First-principles data

According to r²SCAN, the (100) HfAsP surface in P4/nmm, no. 129 (7.2 Å thick) has an E_vac − E_F of 4.55 eV. At the GGA-PBEsol level, a neutral V interstitial in SrHfV2O8 in P-3m1 (36-atom cell) shows a total magnetization of the cell of 5 μ_B and a max. atomic spin moment m_s of 1.824 μ_B.